* bond-switching model of amorphous SiO2 at normal density, one N2 molecule, energetically preferred site in one glass model, centered 3.25 Å from the nearest atom of the unperturbed network, closest approach N–O at 3.13 Å: PBE0-D3(BJ) on r2SCAN+rVV10 geometries (remark: not checked against measurements; the glass is a bond-switching model) solution energy (from the free gas, negative if bound) -0.30 eV
* trigonal Ta2N in P-31m, O_{i} defect, energetically most favorable site, gaseous O2 as the O reservoir: r2SCAN+rVV10 on rescaled r2SCAN geometries (remark: not checked against measurements) solution energy (without zero-point energy) -1.93 eV, solution energy (with zero-point energy from r2SCAN) -1.90 eV